First-principles data

When SnCd7Se4Te4 [Pm] is calculated with r²SCAN+rVV10, the Cd-site bond length averaged over the 3 nearest neighbours is 2.874 Å.